Simulation summary

At the r2SCAN level, BaAg(CN)3 in P21/m shows a volumetric mass density of 3.57 g/cm^3 and a crystal binding energy relative to isolated atoms of 5.44 eV per atom.

At the r2SCAN level, tetragonal SmYSb in I4/mmm, #139 shows a volumetric mass density of 6.81 g/cm^3, a ΔE vs. competing phases of 19 meV/atom and a DOS at the Fermi level of 0.92 per eV per atom.